Computed values

| Crystal | Space group | Theory | Remark | Energy of mixing from EuSe2 and EuS2 in the Immm structure [meV/atom] |
|---|---|---|---|---|
| Eu2Se3S | Imm2 | r2SCAN | doubtful: it includes the strain energy of another functional's geometry | 20.22 |